r2SCAN meta-GGA gives ZrPdCu2 (space group Pmmn, No. 59) a worst-axis resistivity scaling figure of merit ρ_0 × λ of 27.1 ×10⁻¹⁶ Ω m².
r2SCAN meta-GGA predicts that La3WO6Cl3 (space group P63/m) has a first-neighbor distance r(W–O) of 1.93 Å, a first-neighbor distance r(La–O) of 2.44 Å and a first-neighbor distance r(La–Cl) of 2.98 Å.
r2SCAN meta-GGA predicts that LaCuAg (space group C2/m, No. 12) has a ⟨V_Bader⟩(La) of 23.3 Å^3, a ⟨V_Bader⟩(Cu) of 18.6 Å^3 and a ⟨V_Bader⟩(Ag) of 24.1 Å^3.
r2SCAN meta-GGA predicts that Sr2CoN2 (space group I4/mmm, No. 139) has a hole eff. mass (ab plane) of 0.73 m0 and a m_h* (∥ c) of 36 m0.
r2SCAN meta-GGA gives KRh(SO4)2 (space group C2/m, No. 12) a principal EFG component V_zz at the S site of -2.68 ×10²¹ V/m², a S-site field-gradient asymmetry parameter of 0.23, an absolute value of the nuclear quadrupole coupling constant of sulfur of 4.49 MHz and a highest-frequency S NQR line of 2.27 MHz.
r2SCAN meta-GGA gives CuCdGaS3 (space group Cm) a number of 4p electrons per gallium atom in filled states of 1.7, a number of 3p electrons per sulfur atom in filled states of 4.9 and an occupied S 3p band center relative to the valence band maximum of -4.04 eV.
r2SCAN meta-GGA gives CaRuZn3 (space group Cmcm, No. 63) a 450 nm reflectance of 58 %, a 550 nm reflectance of 57 %, a 633 nm reflectance of 58 % and a 650 nm reflectance of 59 %.
r2SCAN+U predicts that NaAg2CuCl6 (space group P1, No. 1) has a mean Bader effective charge Q_B of Na of 0.89 e, a mean Bader effective charge Q_B of Ag of 0.75 e, a mean Bader effective charge Q_B of Cu of 1.02 e and a mean Bader effective charge Q_B of Cl of -0.57 e.